compound & symmetry & theory & remark & formation energy from the elements [eV per atom] \\
\hline
SrMgLa$_2$O$_5$ & Immm, No. 71 & DFT (r2SCAN) & - & -3.33 \\
Tl2MnF4 & I4/mmm & rSCAN & doubtful: it includes the strain energy of another functional's geometry & -2.37 \\
Hf$_5$Mn$_4$Ru & P4/mmm, No. 123 & DFT (PBEsol) & - & -0.29 \\
SrAuGe3 & I4mm & DFT (r2SCAN) & - & -0.41 \\